We ran PBEsol on a neutral Mg vacancy (site 1 of 2) in Mg3La4 [Cmmm] (28-atom cell, Mg-rich) and found that its ΔE_f is 0.99 eV.